Computed values

With rev-vdW-DF2, we obtain for Ti in place of one Si atom in the top plane of the Si/Ti-terminated TiSi(210) surface (axes b < c < a) a Ti height above the topmost atoms of the clean surface of 0.46 angstrom, a displacement Δr of Ti from its nominal lattice site of 0.46 angstrom, a nearest-neighbor Ti–Si distance of 2.51 angstrom, a shortest distance from the Ti atom to another Ti atom of 2.66 angstrom, a net Bader charge of Ti of 0.01 e and a greatest distance moved by a host atom of 0.17 angstrom.